DFT results

[r2SCAN+rVV10] triclinic Te₂SO₃ (P1): net magnetic moment μ = 0.00 μ_B/atom
[HSE06+D3] cubic Ag₃CuTeS (I2₁3): calculated band gap Eg = 1.03 eV
[PBEsol+DMFT at 600 K with a fixed double counting] tetragonal Ba₂VP₄ (I-42d), double counting: fixed, bands: pbesol, kelvin: 600: percentage of magnetic-ion-derived states at the poorer edge of the DMFT gap Eg, reported as 0 if Eg is zero or set by a wide band = 0.00 %
[r2SCAN+rVV10] tetragonal Mo₂MnB₂ (P4/mbm): maximum atomic magnetic moment μ_max = 2.72 μ_B, magnetization = 0.00 T, abs((N_↑ − N_↓)/(N_↑ + N_↓)) at EF = 0.00 %, energy of the lowest non-ferromagnetic order relative to the ferromagnetic state = -20 meV per magnetic atom
[r2SCAN+rVV10] rhombohedral germanium telluride(10-17) surface (R3m): γ_surf = 0.31 J/m2
[r²SCAN] trigonal Mg₂Si₃(BF₄)₄F₁₂ (P3): calculated band gap Eg = 8.68 eV
[r2SCAN+rVV10] ZrTiWS7 (Pm): formation energy from the elements = -1.19 eV per atom
[r2SCAN+rVV10] ZrMo2O7 (P21/c): mean atomic volume = 11.9 A^3/atom
[r²SCAN] tetragonal CuAuGa₂Al₂(101) surface (P4mm): γ_surf = 1.14 J/m2
[r2SCAN+DMFT at 600 K with a fixed double counting, paramagnetic] orthorhombic LiYCo₂Al₂ (Imm2), double counting: fixed, bands: r2scan, kelvin: 600: DMFT gap in the paramagnetic phase = 0.0 eV, largest long-lived local moment along one axis in paramagnetic DMFT = 0.30 μ_B, maximum root-mean-square z component of the instantaneous local moment in DMFT = 1.40 μ_B
[r2SCAN+U] CoFeO(PO4) (Pnma): volumetric mass density = 4.27 g/cm3, energy relative to competing phases = -9 meV/atom
[r²SCAN] hexagonal U₂Os₃Ir (P6₃/mmc): shear elastic modulus = 21 GPa, E = 60 GPa
[HSE] rhombohedral Ca₂SBr₂ (R-3m): calculated band gap Eg = 4.60 eV
[r²SCAN] rhombohedral BaIn₂Pb₂Sb₂ (R-3m): volumetric mass density = 6.47 g/cm3, energy relative to competing phases = 70 meV/atom, cohesive energy per atom = 2.91 eV per atom, electronic density of states at the Fermi level N(EF) = 0.03 per eV per atom
[r2SCAN+DMFT at 600 K with a fixed double counting] hexagonal Ti₂Mn₃Ge (P6₃/mmc), double counting: fixed, bands: r2scan, kelvin: 600: percentage of magnetic-ion-derived states at the poorer edge of the DMFT gap Eg, reported as 0 if Eg is zero or set by a wide band = 0.00 %
[HSE] trigonal K₂NaLiNb₄O₈ (P3m1): calculated band gap Eg = 2.18 eV
[r²SCAN] Zn3AlCrN4 (Pmn21): formation energy from the elements = -0.51 eV per atom
[r²SCAN] orthorhombic Sr₅Bi₆NiO₁₂Br₆ (Amm2): optical dielectric constant calculated with r2SCAN = 4.42
[r2SCAN+rVV10] In2CrTe6 (P-1): mean atomic volume = 29.9 A^3/atom
[r²SCAN] monoclinic CoAlB (C2/m): volumetric mass density = 5.36 g/cm3, energy relative to competing phases = 103 meV/atom, cohesive energy per atom = 5.09 eV per atom, electronic density of states at the Fermi level N(EF) = 0.17 per eV per atom
[r²SCAN] FeCuSn (F-43m): maximum atomic magnetic moment μ_max = 3.17 μ_B, magnetization = 0.00 T, abs((N_↑ − N_↓)/(N_↑ + N_↓)) at EF = 0.00 %, energy of the lowest non-ferromagnetic order relative to the ferromagnetic state = -119.7 meV per magnetic atom
[r²SCAN] hexagonal La₃Pt₂Au₄ (P-62m): compression modulus = 97 GPa
[r²SCAN] triclinic Mg₃FeInN₄ (P1): maximum atomic magnetic moment μ_max = 3.30 μ_B, magnetization = 0.00 T, energy of the lowest non-ferromagnetic order relative to the ferromagnetic state = -577 meV per magnetic atom
[diffusion Monte Carlo on cohesion (with LDA's fixed nodes)] half-Heusler LiMgBi: DMC cohesive energy = 2.42 eV per atom